compound	case	theory	remark	harmonic free energy of adsorption at 10 Pa (200 °C) [eV]	harmonic free energy of adsorption at 10 Pa (300 °C) [eV]	harmonic free energy of adsorption at 10 Pa (400 °C) [eV]
BCl₃_ads on molybdenum (321)	-	rev-vdW-DF2	this method missed its lab check on binding energies; some starts fell apart, so it may be short-lived	-1.13	-0.89	-0.64
CH₂CCH₂ adsorbed on the Al-terminated RuAl(100) surface	-	rev-vdW-DF2	this method missed its lab check on binding energies	-0.46	-0.19	0.07
adsorbed cyclo[C(CHCH₃)CHCHCHCH] on the Ni-terminated δ-Ni₂Si(100) surface (axes b < a < c)	-	rev-vdW-DF2	this method missed its lab check on binding energies	-1.29	-0.99	-0.70
adsorbed SiHF₃ on Si-terminated C54-TiSi₂(111)	-	optB88-vdW//rev-vdW-DF2	the same calculation in rev-vdW-DF2 missed its lab check on binding energies; a pose with a barely broken bond is lower; some starts fell apart, so it may be short-lived	0.84	1.05	1.26
Ni(CH2CHCH2)Cp adsorbed on Ni/Si-terminated NiSi(010) (axes b < a < c)	-	optB88-vdW//rev-vdW-DF2	the same calculation in rev-vdW-DF2 missed its lab check on binding energies	-0.81	-0.52	-0.24
SiClF₃ surface species on an MoSi₂(112) slab (tetragonal, Si-terminated)	-	r2SCAN+rVV10//rev-vdW-DF2	the same calculation in rev-vdW-DF2 missed its lab check on binding energies	0.85	1.07	1.30
AlH₂(Me-amd) on Rh(111)	Me-amd: N,N'-dimethylacetamidinate	optB88-vdW//rev-vdW-DF2	the same calculation in rev-vdW-DF2 missed its lab check on binding energies; a bond is so stretched that an adsorbate may be little more than its pieces; some starts fell apart, so it may be short-lived	-2.28	-2.03	-1.77
N2H4 adsorbed on N-terminated ε-TaN(10-11)	-	rev-vdW-DF2	this method missed its lab check on binding energies	-0.71	-0.44	-0.18
CO adsorbed on the Si-terminated NbSi₂(101̄2) surface	-	r2SCAN+rVV10//rev-vdW-DF2	the same calculation in rev-vdW-DF2 missed its lab check on binding energies	-0.32	-0.09	0.13
CF₄_ads on iridium (211)	-	optB88-vdW//rev-vdW-DF2	the same calculation in rev-vdW-DF2 missed its lab check on binding energies	0.78	0.99	1.18
Ru(dmpd)2 adsorbed on Ru(10-11)	dmpd: 2,4-dimethylpentadienyl	optB88-vdW//rev-vdW-DF2	the same calculation in rev-vdW-DF2 missed its lab check on binding energies	0.00	0.28	0.55
F* on Al/Ni-terminated NiAl(110)	-	rev-vdW-DF2	this method missed its lab check on binding energies	-3.92	-3.72	-3.52
AlH₂Cl on the Al-terminated (001) surface of θ-phase CuAl₂	-	r2SCAN+rVV10//rev-vdW-DF2	the same calculation in rev-vdW-DF2 missed its lab check on binding energies	-0.79	-0.54	-0.28
CO adsorbed on Si-terminated tetragonal WSi2(112)	-	rev-vdW-DF2	this method missed its lab check on binding energies	0.32	0.56	0.79
vtms adsorbed on Cu(111)	vtms: vinyltrimethylsilane, SiC5H12	rev-vdW-DF2	this method missed its lab check on binding energies	0.71	0.98	1.24
MoOCl₃ adsorbed on the Si-terminated Mo₃Si(110) surface	-	rev-vdW-DF2	this method missed its lab check on binding energies	-1.65	-1.33	-1.01
CH₃ adsorbate on the mixed molybdenum/nitrogen termination of beta-Mo₂N(001)	-	r2SCAN+rVV10//rev-vdW-DF2	the same calculation in rev-vdW-DF2 missed its lab check on binding energies	-0.98	-0.74	-0.50
ZrCl4 adsorbed on Si-terminated ZrSi2(021) (axes c < a < b)	-	r2SCAN+rVV10//rev-vdW-DF2	the same calculation in rev-vdW-DF2 missed its lab check on binding energies	-0.26	0.01	0.28
cyclo[C(CHCH3)CHCHCHCH] adsorbed on Si-terminated NiSi2(111)	-	r2SCAN+rVV10//rev-vdW-DF2	the same calculation in rev-vdW-DF2 missed its lab check on binding energies	-0.98	-0.68	-0.38
CH₂CHCCH adsorbed on the Al/Ir termination of IrAl(110)	-	RPBE//rev-vdW-DF2	the same calculation in rev-vdW-DF2 missed its lab check on binding energies	-0.28	0.03	0.34
surface-bound Br atom on Si-terminated Mo₅Si₃(110)	-	rev-vdW-DF2	this method missed its lab check on binding energies	-2.47	-2.26	-2.06
NH₃ adsorbed on the Al/Rh termination of RhAl(110)	-	optB88-vdW//rev-vdW-DF2	the same calculation in rev-vdW-DF2 missed its lab check on binding energies	0.28	0.49	0.71
CH₃OH_ads on cobalt (0001)	-	rev-vdW-DF2	this method missed its lab check on binding energies	0.59	0.82	1.04
Sc(Me-amd)Cp2 adsorbed on Al/Sc-terminated Al3Sc(111)	Me-amd: N,N'-dimethylacetamidinate	r2SCAN+rVV10//rev-vdW-DF2	the same calculation in rev-vdW-DF2 missed its lab check on binding energies	0.24	0.55	0.86